First-principles data

Within DFT (r2SCAN), CsAuHg (space group #129) is found to have an energy above competing phases of 28 meV/atom. Ba2Cu2ThO6 (space group #139) was studied in DFT (r2SCAN), where its density equals 7.56 g/cm³, its energy above competing phases equals 74 meV/atom, its cohesive energy equals 5.59 eV/atom and its states at Fermi level equals 0.13 per eV per atom. Zn4FeGaO7 (space group #156) was studied in r2SCAN+U, where its volume equals 11.3 Å³/atom. CaAlPO (space group P4/nmm) was studied in hybrid DFT (HSE06), where its computed band gap equals 0.00 eV. Within DFT (r2SCAN), VMnSb (space group #189) is found to have a formation energy of -0.06 eV/atom. V3O5F (space group #31) was studied in r2SCAN+U+rVV10, where its largest atomic moment equals 1.38 μB and its lead of parallel spins over the best other order equals 32 meV per magnetic atom. Within DFT (r2SCAN), Na2Ir4CdGe3 (space group P4mm) is found to have a formation energy of -0.23 eV/atom. Within DFT (PBE), Tl4HfS4 (space group #88) is found to have a net magnetic moment of 0.00 μB/atom. Within the filling of voids (a learned potential's choice of filling), PbNiCo3O8 (space group #12) is found to have a Li atoms taken up per formula unit of 1. LiFe3O2F6 (space group #113) was studied in r2SCAN+U, where its volume equals 10.9 Å³/atom. Within PBE, unrelaxed, Mn5Co3As2 (space group #131) is found to have a mean altermagnetic splitting in PBE of 0.045 eV, a largest altermagnetic splitting in PBE of 0.38 eV, a spin polarisation of a current along its best direction in PBE of 7 % and a largest site moment in PBE of 3.34 μB. Sc2PdIn (space group #225) was studied in DFT (PBE), where its density equals 6.30 g/cm³, its energy above competing phases equals 77 meV/atom, its cohesive energy equals 4.18 eV/atom and its states at Fermi level equals 0.76 per eV per atom. Li2NiCl6 (space group #162) was studied in r2SCAN+rVV10, where its net magnetic moment equals 0.00 μB/atom. Within hybrid DFT (HSE06), K2PtO2 (space group Immm) is found to have a formation energy of -1.07 eV/atom. Within hybrid DFT (HSE06), Cu2SnBr6 (space group #5) is found to have a computed band gap of 1.13 eV. Ba3NS (space group C2/m) was studied in hybrid DFT (HSE06), where its volume equals 35.0 Å³/atom.